wurtzite AlN (space group P63mc), Zn on Al's site next to a vacancy of Al, net spin 2 μB at charge -2 and 1 μB at charge -3, in a metastable form at charge -3 by r²SCAN (remark: the pair isn't bound at some charges; such energies were too low in their lab check) → vertical luminescence energy for conduction-band electron capture, initial defect charge -2 1.80 eV, vertical optical transition energy for electron ionization at q = -3 2.97 eV, vertical luminescence energy for valence-band hole capture, initial defect charge -3 1.94 eV, vertical photoionisation energy for hole release from charge state -2 3.10 eV
m-HfO2, N–vacancy complex (N_O–V_O), first O site 4-coordinate by Hf, mean 2.20 Å, second O site 3-coordinate by Hf, mean 2.08 Å, spin-only moments 0 μB (charge +1) and 1 μB (charge 0) by r²SCAN (remark: such energies were too low in their lab check) → vertical luminescence energy for conduction-band electron capture, initial defect charge +1 0.25 eV, vertical optical transition energy for electron ionization at q = 0 2.47 eV
hexagonal La2O3, Sn-for-La substitution, net magnetization 1 μB (q = -2), 0 μB (q = -3) by HISS (remark: one charge is never the lowest (negative U); the same atoms are lower as another defect; the host also self-traps holes; such values missed their lab check) → vertical luminescence energy for valence-band hole capture, initial defect charge -3 3.86 eV, vertical photoionisation energy for hole release from charge state -2 5.88 eV
GaN, B–Ca complex (B_Ga–Ca_Ga), net magnetization 2 μB (q = +1), 1 μB (q = 0) by HISS (remark: the same atoms are lower as another defect; such values missed their lab check) → vertical luminescence energy for conduction-band electron capture, initial defect charge +1 2.90 eV, vertical photoionisation energy for hole release from charge state +1 1.15 eV
Si, Sn–N complex (Sn_Si–N_i), net magnetization 0 μB (q = +1), 1 μB (q = 0) by HSE06 (remark: such energies were too low in their lab check) → vertical luminescence energy for conduction-band electron capture, initial defect charge +1 0.40 eV, vertical optical transition energy for electron ionization at q = 0 0.63 eV, vertical luminescence energy for valence-band hole capture, initial defect charge 0 0.51 eV, vertical photoionisation energy for hole release from charge state +1 0.74 eV
cubic In2O3, Ir-for-In substitution, at the In site with 6 O neighbors (average distance 2.18 Å), spin moment 3 μB in the +3 charge state and 2 μB in the +2 charge state by DD-r²SCAN (remark: such values missed their lab check) → vertical luminescence energy for conduction-band electron capture, initial defect charge +3 2.06 eV
C (space group Fd-3m), Cl substitutional, net magnetization 2 μB (q = +1), 3 μB (q = 0) by HSE06 (remark: the spin is unsure; such energies were too low in their lab check) → vertical luminescence energy for conduction-band electron capture, initial defect charge +1 1.79 eV, vertical optical transition energy for electron ionization at q = 0 3.35 eV, vertical luminescence energy for valence-band hole capture, initial defect charge 0 1.94 eV, vertical photoionisation energy for hole release from charge state +1 3.50 eV
HfZrO4 (space group Pc), C–H complex (C_O–H_i), O site, CN = 2 Hf + 2 Zr, ⟨d⟩ = 2.19 Å, M = 1 μB (q = -2) and 0 μB (q = -3), metastable geometry for q = -2 by DD-r²SCAN (remark: one charge is never the lowest (negative U); the host also self-traps holes; such values missed their lab check) → vertical luminescence energy for valence-band hole capture, initial defect charge -3 2.42 eV, vertical photoionisation energy for hole release from charge state -2 4.41 eV
4H-SiC (space group P63mc), vacancy–O complex (V_Si–O_i), quasi-cubic (k) Si site, total magnetic moment 1 μB for q = -1 and 0 μB for q = -2, metastable configuration for q = -1 by HISS (remark: the same atoms are lower as another defect; such values missed their lab check) → vertical luminescence energy for conduction-band electron capture, initial defect charge -1 0.20 eV, vertical optical transition energy for electron ionization at q = -2 1.19 eV, vertical luminescence energy for valence-band hole capture, initial defect charge -2 2.49 eV, vertical photoionisation energy for hole release from charge state -1 3.48 eV
monoclinic Ga2O3, Ti-for-Ga substitution, at the Ga site with 6 O neighbors (average distance 2.00 Å), spin moment 0 μB in the +1 charge state and 1 μB in the 0 charge state by DD-r²SCAN (remark: such values missed their lab check) → vertical luminescence energy for conduction-band electron capture, initial defect charge +1 0.38 eV, vertical optical transition energy for electron ionization at q = 0 2.68 eV
Si2N2O (space group Cmc21), Sb-for-Si substitution, net magnetization 1 μB (q = 0), 0 μB (q = -1) by DD-r²SCAN (remark: such values missed their lab check) → vertical luminescence energy for conduction-band electron capture, initial defect charge 0 2.36 eV, vertical optical transition energy for electron ionization at q = -1 5.13 eV, vertical luminescence energy for valence-band hole capture, initial defect charge -1 2.92 eV, vertical photoionisation energy for hole release from charge state 0 5.69 eV
monoclinic ZrO2, Ag-for-Zr substitution, net magnetization 0 μB (q = -1), 1 μB (q = -2) by HSE06 (remark: the host also self-traps holes; such energies were too low in their lab check) → vertical luminescence energy for valence-band hole capture, initial defect charge -2 0.91 eV, vertical photoionisation energy for hole release from charge state -1 3.28 eV
α-Al2O3 (space group R-3c), vacancy of O next to a vacancy of O, net spin 1 μB at charge +3 and 0 μB at charge +2 by HSE06 (remark: one charge is never the lowest (negative U); a lower electronic state was found; the pair isn't bound at some charges; such energies were too low in their lab check) → vertical luminescence energy for conduction-band electron capture, initial defect charge +3 4.06 eV, vertical optical transition energy for electron ionization at q = +2 6.82 eV, vertical luminescence energy for valence-band hole capture, initial defect charge +2 1.29 eV, vertical photoionisation energy for hole release from charge state +3 4.06 eV
GaP, Ta-for-Ga substitution, net magnetization 1 μB (q = +1), 2 μB (q = 0) by r²SCAN (remark: such energies were too low in their lab check) → vertical luminescence energy for conduction-band electron capture, initial defect charge +1 1.20 eV, vertical optical transition energy for electron ionization at q = 0 1.40 eV, vertical luminescence energy for valence-band hole capture, initial defect charge 0 0.45 eV, vertical photoionisation energy for hole release from charge state +1 0.65 eV
low quartz (SiO2), B–Ge complex (B_Si–Ge_Si), spin state with total moment 2 μB for defect charge +1 and 1 μB for defect charge 0, metastable form of the defect at charge 0 by HSE06 (remark: such energies were too low in their lab check) → vertical luminescence energy for conduction-band electron capture, initial defect charge +1 6.14 eV, vertical photoionisation energy for hole release from charge state +1 1.69 eV
ZrSiO4 (space group I41/amd), N on O's site, net spin 1 μB at charge +2 and 0 μB at charge +1, in a metastable form at charge +1 by HSE06 (remark: one charge is never the lowest (negative U); the same atoms are lower as another defect; such energies were too low in their lab check) → vertical luminescence energy for conduction-band electron capture, initial defect charge +2 3.68 eV, vertical optical transition energy for electron ionization at q = +1 6.20 eV, vertical luminescence energy for valence-band hole capture, initial defect charge +1 0.26 eV, vertical photoionisation energy for hole release from charge state +2 2.78 eV